Computed values

With r2SCAN+rVV10, we obtain for the reaction MoCl5 → MoCl4* + Cl* on amorphous SiO2 with 4.1 OH per nm² (1.45 nm² cell) (remark: one patch of a glass that a learned potential made; the slab has a lower form) a newly formed Cl-Si bond length in the product of 2.05 Å.

With ωB97M-V//ωB97X-D3(BJ), we obtain for the gas-phase dissociation SeMe(SiH3)⁺ → SeMe⁺ + SiH3 (remark: not checked against measurements) a D(0 K) of 3.46 eV.